Simulation summary

G₀W₀@r2SCAN run on BaSrZrSnO6 (space group F-43m) finished: complexity factor of the electrons by G0W0 = 1, electron mass by G0W0, in the lightest direction = 0.35 mₑ, electron mass by G0W0, in the heaviest direction = 0.35 mₑ, assured complexity factor of the electrons by G0W0 = 1, assured density-of-states mass of the electrons by G0W0 = 0.34 mₑ
G₀W₀@r2SCAN run on SiS (space group Cmc21) finished: complexity factor of the electrons by G0W0 = 3, electron mass by G0W0, in the lightest direction = 0.15 mₑ, electron mass by G0W0, in the heaviest direction = 4.72 mₑ, assured complexity factor of the electrons by G0W0 = 3, assured density-of-states mass of the electrons by G0W0 = 0.75 mₑ
G₀W₀@r2SCAN run on InSbSe (space group Pnma) finished: complexity factor of the electrons by G0W0 = 2, electron mass by G0W0, in the lightest direction = 0.14 mₑ, electron mass by G0W0, in the heaviest direction = 0.27 mₑ, assured complexity factor of the electrons by G0W0 = 2, assured density-of-states mass of the electrons by G0W0 = 0.27 mₑ
G₀W₀@r2SCAN run on cubic In2O3 finished: complexity factor of the electrons by G0W0 = 1, electron mass by G0W0, in the lightest direction = 0.21 mₑ, electron mass by G0W0, in the heaviest direction = 0.21 mₑ, assured complexity factor of the electrons by G0W0 = 1, assured density-of-states mass of the electrons by G0W0 = 0.20 mₑ
G₀W₀@r2SCAN run on AgIn2PSe2 (space group I-4m2) finished: complexity factor of the electrons by G0W0 = 0.9, electron mass by G0W0, in the lightest direction = 0.08 mₑ, electron mass by G0W0, in the heaviest direction = 0.10 mₑ, assured complexity factor of the electrons by G0W0 = 0.9, assured density-of-states mass of the electrons by G0W0 = 0.08 mₑ
G₀W₀@r2SCAN run on monoclinic ordered ZnSiAs0.5P1.5 (space group C2) finished: complexity factor of the electrons by G0W0 = 2, electron mass by G0W0, in the lightest direction = 0.31 mₑ, electron mass by G0W0, in the heaviest direction = 0.48 mₑ, assured complexity factor of the electrons by G0W0 = 1.2, assured density-of-states mass of the electrons by G0W0 = 0.43 mₑ
G₀W₀@r2SCAN run on orthorhombic ordered Ba0.5Sr0.5ZrO3 (space group Cmmm) finished: complexity factor of the electrons by G0W0 = 1.4, electron mass by G0W0, in the lightest direction = 0.37 mₑ, electron mass by G0W0, in the heaviest direction = 1.75 mₑ, assured complexity factor of the electrons by G0W0 = 1.4, assured density-of-states mass of the electrons by G0W0 = 0.67 mₑ
G₀W₀@r2SCAN run on Ba2TiO4 (space group P21/c) finished: complexity factor of the electrons by G0W0 = 1, electron mass by G0W0, in the lightest direction = 0.37 mₑ, electron mass by G0W0, in the heaviest direction = 0.77 mₑ, assured complexity factor of the electrons by G0W0 = 1, assured density-of-states mass of the electrons by G0W0 = 0.54 mₑ